DFT results

An atomically thin sheet of CrTiBr₆ was studied in GGA-PBEsol, where its ionization energy equals 4.97 eV.
Within HSE06@PBE, a (112̄0)-oriented surface of ZnCdSSe in P3m1 (6.1 Å film) is found to have an ionization energy of 6.58 eV.
Within GGA-PBEsol, a (112̄0)-oriented surface of Zn₂MgS₂Se in P3m1 (7.8 Å film) is found to have an ionization energy of 6.04 eV.
Within HSE06@PBE, an atomically thin sheet of In₃Se₂S in Cm (2 layers) (remark: doubtful) is found to have an ionization energy of 6.05 eV.